First-principles data

Au-Zn-Cu compound Au₆Zn₂Cu in P1̄ by PBEsol → volume per atom 15.6 Å³ per atom